crystal  symmetry  method  remark  result
orthorhombic ordered Zr0.5Hf0.5N  Pmmn, no. 59  r2SCAN  -  mass density 10.49 g/cc; mean NN distance 2.241 Å; a-axis lattice constant 3.210 Å; lattice parameter b 4.549 Å; c-axis lattice parameter 6.456 Å; average of the 6 shortest interatomic distances from the Hf site 2.248 Å
triclinic GaBrCl2  P1, no. 1  HSE06+D3  -  mass density 3.595 g/cc; mean NN distance 2.404 Å; a-axis lattice constant 6.145 Å; lattice parameter b 6.151 Å; c-axis lattice parameter 6.510 Å; average of the 6 shortest interatomic distances from the Ga site 2.423 Å
orthorhombic AuPtCoMn  Pmmm, no. 47  r2SCAN  not the ground state  mass density 14.18 g/cc; mean NN distance 2.708 Å; a-axis lattice constant 3.887 Å; lattice parameter b 4.024 Å; c-axis lattice parameter 7.575 Å; average of the 12 shortest interatomic distances from the Co site 2.758 Å
tetragonal MgBa2Se2Cl2  I4/mmm, no. 139  r2SCAN  -  mass density 4.088 g/cc; mean NN distance 2.811 Å; a-axis lattice constant 5.188 Å; c-axis lattice parameter 15.93 Å; average of the 2 shortest interatomic distances from the Se site 2.594 Å
PtRh3  Cmmm  r2SCAN  -  mass density 14.77 g/cc; mean NN distance 2.715 Å; a-axis lattice constant 5.429 Å; lattice parameter b 7.679 Å; c-axis lattice parameter 2.718 Å; average of the 12 shortest interatomic distances from the Rh site 2.716 Å
hexagonal Al3PdSc3Si2  P-62m, no. 189  r2SCAN  -  mass density 4.092 g/cc; mean NN distance 2.633 Å; a-axis lattice constant 6.607 Å; c-axis lattice parameter 4.063 Å; average of the 9 shortest interatomic distances from the Pd site 2.654 Å
cubic GaFe2Mn  Fm-3m, no. 225  PBEsol  not the ground state  mass density 8.880 g/cc; mean NN distance 2.430 Å; a-axis lattice constant 5.612 Å; average of the 8 shortest interatomic distances from the Ga site 2.430 Å
hexagonal AlRuNb  P-6m2, no. 187  r2SCAN  -  mass density 7.873 g/cc; mean NN distance 2.619 Å; a-axis lattice constant 4.312 Å; c-axis lattice parameter 2.895 Å; average of the 3 shortest interatomic distances from the Al site 2.489 Å